Crystal & Space group & System & Theory & Remark & Result \\
\hline
sinoite (Si$_{2}$N$_{2}$O) & - & N$_{\mathrm{O}}$–H$_{\mathrm{i}}$ center, global-minimum configuration found for each charge state & DD-r2SCAN & the supercell may bias an open shell's anisotropy; not checked against measurements & dΔE_f/dε for (001) in-plane biaxial strain (positive in tension), q = +1, ε$_{F}$ = 0 at the VBM 17 meV/%; rate of change of formation energy with axial tensile strain, stress applied along [100] only, charge +1, electron chemical potential at the valence band maximum 14 meV/% \\
Al$_{3}$YN$_{4}$ & Cm & Mn$_{\mathrm{Al}}$, ordered alloy, Wyckoff position 2a, coordinated by 4 N at an average distance of 1.95 Å, chemical potentials referenced to the elemental phases & HSE06 & a hybrid suits this metal reservoir poorly; not checked against measurements & energy of defect formation with the Fermi level at the gap centre 1.94 eV; energetically most favorable charge state, Fermi level halfway between VBM and CBM -1 e; charge-state +3 formation energy (E$_{F}$ at the VB maximum) 0.30 eV; charge-state +1 formation energy (E$_{F}$ at the VB maximum) 1.23 eV; charge-state 0 formation energy (E$_{F}$ at the VB maximum) 2.08 eV; charge-state -1 formation energy (E$_{F}$ at the VB maximum) 3.81 eV \\
cubic Y$_{2}$O$_{3}$ & - & Zr$_{\mathrm{Y}}$, 6-fold O-coordinated Y site, mean distance 2.28 Å, total magnetic moment 0 μB for q = +1 and 1 μB for q = 0, metastable configuration for q = +1 & HISS & - & ΔQ (+1/0) 1.80 amu^½ Å; max. atomic displacement, +1/0 0.14 Å \\
Al$_{2}$SbAs & P$\bar{4}$m2 & C$_{\mathrm{Al}}$, atomically ordered alloy & HSE06 & spin-orbit coupling matters here, and is left out; this method missed its lab check & (0/+) charge transition level above the VBM 0.90 eV; (0/+) charge transition level below the CBM 0.44 eV; (-/0) charge transition level above the VBM 1.21 eV; (-/0) charge transition level below the CBM 0.13 eV \\
amorphous mixed oxide of indium, gallium and zinc in the atomic proportions 5:1:6 & - & Zn atom (bonded to 3 O and 1 H; to 4 O without the defect; 1.89 Å from the defect) at an O vacancy holding one H (charge +1; as H on metal; the missing O was bonded to 4 Zn; nearest metals Zn at 1.9 Å, Zn at 1.9 Å, Zn at 1.9 Å, Zn at 2.2 Å and Ga at 3.4 Å) & LAK on r2SCAN geometries & such values missed their lab check; a learned potential made the glass & C_Q (e²qQ/h) of ⁶⁷Zn 25.1 MHz \\
Cu & Fm$\bar{3}$m & uniaxial strain ⊥ (100), zero transverse strain & PBEsol & past the first instability in r2SCAN & true tensile stress σ at ε = 15% 21.2 GPa \\
a-In-Zn-O (cation ratio In:Zn = 1:5) & - & O atom (bonded to 1 In and 3 Zn at 1.98 to 2.10 Å), pristine, quenched model 5 & r2SCAN with semicore states & such values missed their lab check; a learned potential made the glass; the sign means little, as η is near 1 & ¹⁷O quadrupolar coupling constant C_Q 3.05 MHz \\
monoclinic ZrO$_{2}$ & - & Ga$_{\mathrm{Zr}}$–Ga$_{\mathrm{Zr}}$ center, charge -1, spin 1/2, about C1 symmetry, nucleus: Ga with 6 O at 1.93 to 2.07 Å, part of the defect, 1.98 Å from the atom with the most spin & HSE06 & this charge is never the stable one; the isotropic part lacks core polarization & smallest-magnitude principal value of the ⁶⁹Ga hyperfine tensor -71.0 MHz; intermediate-magnitude principal value of the ⁶⁹Ga hyperfine tensor -72.3 MHz; ⁶⁹Ga A-tensor eigenvalue of largest magnitude -73.9 MHz \\
SiO$_{2}$ on the basal planes of 4H-SiC & - & C atom (bonded to 1 C at 1.56 Å and 3 Si at 1.91 to 1.94 Å; 1.7 Å from the defect's centre; 6.3 Å into the 4H-SiC from the interface at the Si face (0001) of 4H-SiC) at a Si vacancy (charge +1; spin moment 1 μB; 5.8 Å into the 4H-SiC from the interface at the Si face (0001) of 4H-SiC) in a stack & PBEsol ΔSCF on HSE06 geometries & atoms' shifts narrowly missed their lab check; one small model of the interface; atoms move off their sites & C 1s core-level shift in the initial-state approximation, relative to the average for atoms inside the 4H-SiC in the absence of the defect 1.05 eV; final-state shift ΔE$_{final}$(C 1s) vs. the mean line inside defect-free 4H-SiC -0.06 eV \\
near-surface F out-diffusion in tetragonal MoSi$_{2}$(112) (Si-terminated) & - & least strongly bound atom of the F adlayer (9.7 nm⁻², 8 per cell), from its lowest-energy site within 2.15 Å below the surface to its lowest-energy adsorption site, other adatoms remaining on the surface & rev-vdW-DF2 + harmonic transition-state theory & not checked against measurements; a whole plane shifted sideways, so it may depend on the slab's size; a lower route may have been missed; rough, as the saddle is mainly a motion of other atoms & log₁₀(k/s⁻¹) at 200 °C 6.2; log₁₀(k/s⁻¹) at 300 °C 7.4; log₁₀(k/s⁻¹) at 400 °C 8.2 \\
clean (110) surface of tungsten & - & C atom (bonded to H, 2 C and Hf, and to W of the surface) of intact adsorbed HfCp(NMe2)3, areal coverage of 0.88 per square nanometer & RPBE ΔSCF on r2SCAN+rVV10 geometries & its lab check passed, but had no case like this; partly dissociated, with a bond stretched by over 18% & C 1s core-level binding energy (CLBE, Fermi-level reference, aligned to one measured peak) 284.00 eV \\
reaction Ru(chd)(CO)* → Ru(chd)* + CO* on Ru(10-15) & - & chd: 1,3-cyclohexadiene & harmonic transition-state theory on RPBE//rev-vdW-DF2 & an adsorbate's ring lies on the surface, and has nearly left its metal & log10(k$_{f}$/s⁻¹) at 200 °C 13.0; log10(k$_{f}$/s⁻¹) at 300 °C 13.1; log10(k$_{f}$/s⁻¹) at 400 °C 13.1 \\
the reaction ZrF4(g) + 2 Si2Cl6(g) + 6 H2(g) → ZrSi2(s) + 2 SiF2(g) + 12 HCl(g) & - & - & rev-vdW-DF2 & this method missed its lab check, putting depositions too far uphill & electronic reaction energy ΔE$_{r}$ 11.25 eV; Gibbs free energy of reaction at 200 °C and 1 bar partial pressure of each gas 7.43 eV; Gibbs free energy of reaction at 300 °C and 1 bar partial pressure of each gas 6.66 eV; Gibbs free energy of reaction at 400 °C and 1 bar partial pressure of each gas 5.90 eV \\
a-Ga-Zn-O (cation ratio Ga:Zn = 5:1) & - & O atom (bonded to 2 Ga and 1 Zn at 1.80 to 1.92 Å), pristine, quenched model 3 & LAK on r2SCAN geometries & such values missed their lab check; a learned potential made the glass & ¹⁷O quadrupolar coupling constant C_Q 4.96 MHz \\
GeSe glass & - & reaction Ge-Ge + H2O → Ge-OH + H-Ge of one molecule with one Ge-Ge bond, at one 2.59 Å bond picked for a low transition state and for a low product, with the attacked Ge bonded to 2 Se and 1 Ge, and the leaving Ge to 3 Se and 1 Ge at angles of 107°, 116° and 122° to the bond, at the transition state & r2SCAN+rVV10 & a learned potential made the glass; the highest of 2 saddles & imag. freq. (rest of host fixed) 67 cm⁻¹; distance of the leaving Ge from the Ge under attack 3.54 Å; interatomic distance from the attacked Ge center to the O of the reacting molecule 2.20 Å; O–H distance (O from the molecule, H the transferred atom) 0.99 Å; distance between the leaving Ge and the transferred H 3.28 Å \\
a Ge vacancy near the interface of HfO2/SiO2 on Si0.75Ge0.25(001) strained to Si & - & 3.1 Å into the Si0.75Ge0.25 from interface 4, the lower (001) face of Si0.75Ge0.25 against SiO2, at a site bonded to 2 Ge + 2 Si & HSE06 & one site in one model; this method missed its lab check & isotropic part of the 29Si hyperfine tensor at the atom with the largest spin, charge state +1 -201.5 MHz \\
a-Ga-Zn-O (cation ratio Ga:Zn = 1:5) & - & 12 O atoms (those within 4 Å of the defect) at interstitial H (charge -1; as H on metal; nearest metals Zn at 1.7 Å, Zn at 1.8 Å, Zn at 2.9 Å, Zn at 3.0 Å and Ga at 3.1 Å) & r²SCAN & not checked against measurements; a learned potential made the glass; usually not the lowest form at this charge; without the cell's charged background, about 0.2 eV higher per unit of positive charge & average O 1s XPS binding-energy shift (initial-state approximation, referenced to the same atoms without the defect) 0.07 eV \\
gas-phase dissociation YH(tBu)2⁻ (rearranged) → YH(tBu)⁻ (rearranged) + tBu & - & - & ωB97M-V//ωB97X-D3(BJ) & not checked against measurements & dissociation energy D_0 2.25 eV \\
Mo-for-Al substitution at the Σ5 (310)[001] symmetric tilt grain boundary in IrAl of CsCl type & - & solute on the roomiest Al site, 0.85 nm² of boundary per solute atom & r²SCAN & not checked against measurements & segregation energy relative to a substitutional site in bulk IrAl (negative = favorable segregation) -1.83 eV \\
amorphous mixed oxide of indium, gallium and zinc in the atomic proportions 4:1:1 & - & H atom (of a hydroxyl; nearest O at 0.969 and 2.60 Å; its O has Zn at 2.06 Å (which has 4 O), Zn at 2.18 Å (4 O), In at 2.35 Å (6 O)) at an O vacancy holding two H (charge +2; as one H on metal and a hydroxyl; the missing O was bonded to 3 In and 1 Zn; nearest metals In at 2.1 Å, In at 2.3 Å, Zn at 2.3 Å, In at 2.6 Å and Ga at 3.3 Å) & LAK on r2SCAN geometries & such values missed their lab check, which had only other elements; a learned potential made the glass & electric quadrupole coupling constant C_Q of the ²H nucleus 0.301 MHz; η$_{Q}$ 0.02 \\
gas-phase dissociative electron attachment e⁻ + SeMe(tBu) → SeMe⁻ + tBu & - & - & PBE0-D3(BJ)//ωB97X-D3(BJ) & not checked against measurements & E$_{th}$ (thermochemical, 0 K) 0.71 eV \\
gaseous Y(NH2)(OiPr)2 & - & name: amidodiisopropoxoyttrium & binary-encounter-Bethe (BEB) theory on Hartree-Fock orbitals with an ωB97M-V threshold & not checked against measurements & total ionization cross section at an incident electron energy of 70 eV 25.5 Å²; total ionization cross section at an incident electron energy of 100 eV 25.2 Å²; total ionization cross section at an incident electron energy of 200 eV 20.4 Å²; total ionization cross section at an incident electron energy of 500 eV 12.2 Å²; total ionization cross section at an incident electron energy of 1000 eV 7.42 Å² \\
Ba/Ta co-substituted HfO$_{2}$ (monoclinic, P21/c) with cation fractions of 3.12% and 6.25%, respectively & - & cell and ions relaxed to zero stress, single Hf$_{29}$Ta$_{2}$BaO$_{64}$ SQS cell & r2SCAN+rVV10 & - & mean Bader charge on Ta atoms 3.04 e; mean Bader charge on Hf atoms 2.72 e; mean Bader charge on Ba atoms 1.53 e; mean Bader charge on O atoms -1.35 e \\
Zn$_{4}$SeS$_{3}$ & P$\bar{4}$3m & H$_{\mathrm{S}}$, ordered compound, μ$_{i}$ set to the pure elements & r2SCAN with HSE06 band edges & not checked against measurements & energy of defect formation with the Fermi level at the gap centre 3.13 eV; energetically most favorable charge state, Fermi level halfway between VBM and CBM 1 e \\